r2SCAN gives the (210) facet of CoZrP (Pnma) (top layer P, then Zr) a tensile surface stress averaged over directions of 2.3 N/m.